spinel Fe2GeO4
functional: r2SCAN+U
ΔHf: -1.72 eV atom⁻¹

Ga6MoRu (space group Cmmm)
functional: r²SCAN
ΔHf: -0.22 eV atom⁻¹

O6PoTh2 (space group Imm2)
functional: r²SCAN
ΔHf: -3.12 eV atom⁻¹

KNaNiO3 (space group C2/c), no spin
functional: r2SCAN+U
ΔHf: -1.16 eV atom⁻¹

As2GeIn2 (space group Imm2)
functional: r²SCAN
ΔHf: -0.26 eV atom⁻¹

CNNaS (space group R3m)
functional: r²SCAN
ΔHf: -0.39 eV atom⁻¹
lab value: CNNaS (thiocyanate, Pnma): formation enthalpy -41.73 kcal/mol (298 K)

Au2Cl7Y (space group P1), no spin
functional: r2SCAN+D4
ΔHf: -1.28 eV atom⁻¹

Cr2S4Sn (space group P2/m)
functional: r²SCAN
ΔHf: -0.83 eV atom⁻¹